A C atom (bonded to 3 H and Ga, and to Zn of the surface) of intact adsorbed GaMe3 on clean amorphous InGaZnO₄ surface (adsorbate coverage of 0.86 per nm²) was studied in PBEsol ΔSCF on r2SCAN+rVV10 geometries (remark: not checked against measurements; one small patch, and a learned potential made the glass; at best metastable, as a reacted form is lower), where its C 1s core-electron binding energy shift (ΔCEBE) from C attached to 3 H and one Ga in gaseous Me3Ga equals -0.08 eV. AsH⁻ formation through loss of neutral CF₃ in DEA to gaseous AsH(CF₃) was studied in CCSD(T)//ωB97X-D3(BJ) (remark: not checked against measurements), where its 0 K thermochemical threshold energy equals 1.44 eV.